First-principles data

## CdLi2STe (P3m1), (0001) in-plane biaxial strain of +4.5%
r2SCAN results
remark: doubtful: two programs disagree under PBEsol
hole effective mass m_h* harmonically averaged over directions: 0.568 m0

## AlCoCu (I4mm), uniaxially strained by -0.75% along [100]
LAK results
DOS near E_F (about ±0.2 eV): 0.444 states/eV per atom
⟨v_F⟩: 4.314 10⁵ m/s

## BaCaSb (P4/nmm)
PET-MAD-S 1.6 (machine-learned potential) results
elastic tensor component C44: 16.67 GPa
isotropic Poisson ratio (VRH): 0.246
polycrystalline longitudinal sound velocity: 3.539 km s⁻¹
speed of sound (shear waves, polycrystal): 2.055 km s⁻¹
Θ_D (elastic): 203.6 K

## GaHgIr2 (Fm-3m)
r2SCAN results
elastic tensor component C44: 4.30 GPa
isotropic Poisson ratio (VRH): 0.472
polycrystalline longitudinal sound velocity: 3.674 km s⁻¹
speed of sound (shear waves, polycrystal): 0.844 km s⁻¹
Θ_D (elastic): 114.7 K

## MoTe6V2 (P-6m2)
rev-vdW-DF2 results
net magnetic moment μ: 0.20 μ_B/atom

## CdMnS2 (R3m)
r2SCAN results
remark: not the ground state; doubtful: two programs disagree under PBEsol
highest spin magnetic moment among all atomic sites: 4.438 μB

## Cl6PuRb2 (P-3m1)
PBEsol results
elastic tensor component C44: 1.61 GPa
highest spin magnetic moment among all atomic sites: 3.948 μB
isotropic Poisson ratio (VRH): 0.353
polycrystalline longitudinal sound velocity: 2.242 km s⁻¹
speed of sound (shear waves, polycrystal): 1.068 km s⁻¹
Θ_D (elastic): 115.6 K

## Hg2InLiS2Se2 (P-4), (001) biaxial strain, ε_∥ = +2%, ε_⊥ = 0
PBEsol results
average electron effective mass: 0.09 m0

## Mn4Se2SnTe3 (I-4m2)
PBEsol results
atomic volume: 29.4 Å³/atom

## MoRh (Cmmm)
PBEsol results
E_form: -0.12 eV per atom

## Ba3Bi4Sc2 (C2/m), (100) in-plane biaxial strain of +0.75%
r2SCAN results
a: 15.77 angstrom
b: 4.990 angstrom
unit-cell parameter c: 10.89 angstrom
mass per unit volume: 6.159 g/cm³
mean nearest-neighbour distance: 3.080 angstrom
minimum first-shell distance around Sc: 2.809 angstrom

## BaBiHgNa (F-43m), (111) in-plane biaxial strain of +1%
HSE06 results
remark: doubtful
hole effective mass m_h* harmonically averaged over directions: 0.944 m0

## Ag2CaLi2P2 (R-3m)
WC results
DOS near E_F (about ±0.2 eV): 0.104 states/eV per atom

## In5PRu6 (Immm)
PET-OMat-S (machine-learned potential) results
atomic volume: 16.2 Å³/atom

## In4Ni (I4/mmm)
LAK results
DOS near E_F (about ±0.2 eV): 0.409 states/eV per atom

## CuPt-ordered As2GaIn
HSE06 results
strong-absorption onset (α = 10 μm⁻¹): 2.115 eV
R at 589 nm: 35.98 %
index of refraction n for 589 nm light: 3.942
k at 589 nm: 0.456
index of refraction n for 193 nm light: 1.611
k at 193 nm: 2.833

## C7H9NO2S (P1), +0.75% biaxial strain in the (100) plane
HSE06+D3(BJ) results
theoretical E_g (direct): 5.153 eV

## AgCsO2 (Pmmm)
HSE06 results
remark: doubtful
hole effective mass m_h* harmonically averaged over directions: 1.925 m0

## Ge3Ir7Si (P-6m2)
r2SCAN results
E_form: -0.05 eV per atom

## C7H6N4Te (P-1)
r2SCAN+D3(BJ) results
remark: doubtful: the cell isn't fully relaxed
atomic volume: 11.3 Å³/atom

## AgCu3S2 (R-3m)
PBEsol results
atomic volume: 15.3 Å³/atom

## HgMnSSe (Cm)
PBEsol results
net magnetic moment μ: 1.25 μ_B/atom

## MoTa2Se3Te3 (P3m1)
r2SCAN+rVV10 results
atomic volume: 24.3 Å³/atom

## Ga4Mn3 (Immm)
PET-OMat-S (machine-learned potential) results
remark: without LO-TO splitting
highest optical phonon frequency at Γ: 264 cm^-1